{"compound": "MoRhCo₂(112̄0) surface", "space_group": "P3m1, trigonal", "system": "8.0 Å slab", "method": "r2SCAN+rVV10", "magnetic moment per atom [μ_B/atom]": 1.01}
{"compound": "CaAg₅In", "space_group": "I4̄m2, tetragonal", "system": "neutral He interstitial (Heᵢ), 28-atom host supercell", "method": "r²SCAN", "electronic DOS in a window of about ±0.4 eV centered on the Fermi energy [states/eV per atom]": 0.346}
{"compound": "Hf₃V₂S₁₀", "space_group": "C2/m, monoclinic", "method": "HSE06+D3(BJ)", "largest on-site spin moment [μ_B]": 1.099}
{"compound": "Nb₄AlC₃", "space_group": "P6₃/mmc, hexagonal", "system": "Sn at the Al position (Sn_Al), x_Sn = 25%", "method": "r2SCAN+SOC", "electronic DOS in a window of about ±0.4 eV centered on the Fermi energy [states/eV per atom]": 0.331}
{"compound": "ordered Nb₂WSi₁.₅Ge₀.₅", "space_group": "Amm2, orthorhombic", "method": "r²SCAN", "V/N [Å^3/atom]": 15.5}
{"compound": "Sr₂AuAl(112̄0) surface", "space_group": "R3m, rhombohedral", "system": "4.5 Å slab", "method": "r2SCAN+SOC", "workfunction [eV]": 2.85}
{"compound": "HfRhNi₂", "space_group": "P4/mmm, tetragonal", "system": "neutral C interstitial (Cᵢ), 32-atom host supercell", "method": "r²SCAN", "electronic DOS in a window of about ±0.4 eV centered on the Fermi energy [states/eV per atom]": 0.581, "total magnetization of the cell [μ_B]": 0.000, "largest on-site spin moment [μ_B]": 0.000}
{"compound": "CaPd4P2", "space_group": "P42/mnm", "system": "(001) surface, 9.2 Å film", "method": "MACE-MPA-0 (machine-learned potential)", "surface energy per unit area [J/m^2]": 1.06}
{"compound": "Y₂GaSi₂", "space_group": "P4/mbm, tetragonal", "method": "r²SCAN", "lattice parameter a [Å]": 6.970, "c lattice constant [Å]": 4.235}
{"compound": "TaFeGe(010) surface", "space_group": "Pnma, orthorhombic", "system": "5.7 Å slab", "method": "TM", "electronic DOS in a window of about ±0.2 eV centered on the Fermi energy [states/eV per atom]": 0.696}
{"compound": "Hf₃Sn₂S₃Se₇", "space_group": "P3m1, trigonal", "system": "As at the S position (As_S) (site 2 of 3), 1 out of 9", "method": "HSE06+D3(BJ)", "calculated gap between the highest occupied and lowest unoccupied levels [eV]": 0.000}
{"compound": "Zr₂NiPt", "space_group": "Pmc2₁, orthorhombic", "method": "HSE06", "calculated electronic band gap [eV]": 0.00}
{"compound": "ZrTiAu6", "space_group": "C2/m", "system": "Nb substituting for Zr, 1 in 4", "method": "r²SCAN", "lattice parameter a [Å]": 8.649, "lattice parameter b [Å]": 4.333, "c lattice constant [Å]": 8.652, "average distance from the dopant site to its 12 nearest neighbors [Å]": 2.909, "change in average atomic volume [%]": -0.671}
{"compound": "Ca₂WO₃F₄", "space_group": "Cc, monoclinic", "method": "PBEsol", "remark": "doubtful", "m_e* [m_0]": 2.32}
{"compound": "PrZnSbO", "space_group": "P4/nmm, tetragonal", "system": "neutral O vacancy (V_O), 32-atom supercell, referenced to the pure elements", "method": "SevenNet-l3i5+D3(BJ) (machine-learned potential)", "ΔE_f [eV]": 5.05}
{"compound": "VPd", "space_group": "Pnma", "system": "(110) surface, 7.9 Å film", "method": "PBEsol", "workfunction [eV]": 4.36}